First-principles data

| Formula | Symmetry | Case | Functional | Remark | Result |
|---|---|---|---|---|---|
| wurtzite BeO | P63mc | Re on Be's site | DD-RSH-CAM | - | distance from the Re atom to its nearest neighbour, O (charge +2) 1.82 Å; displacement of the Re atom from the lattice site (charge +2) 0.29 Å; distance from the Re atom to its nearest neighbour, O (charge +1) 1.91 Å; displacement of the Re atom from the lattice site (charge +1) 0.29 Å; distance from the Re atom to its nearest neighbour, O (charge 0) 1.98 Å; displacement of the Re atom from the lattice site (charge 0) 0.36 Å |
| rhombohedral Pb$_2$ZrTiO$_6$ | R3m, no. 160 | Re-on-Pb substitution ($\mathrm{Re_{Pb}}$), lattice site of multiplicity 3 and Wyckoff letter a, bonded to 9 O, bond lengths averaging 2.77 Å | HSE06 hybrid DFT | this charge state isn't settled | distance from the Re atom to its nearest neighbour, O (charge -1) 2.02 Å; displacement of the Re atom from the lattice site (charge -1) 1.52 Å; distance from the Re atom to its nearest neighbour, O (charge -3) 2.11 Å; displacement of the Re atom from the lattice site (charge -3) 1.56 Å |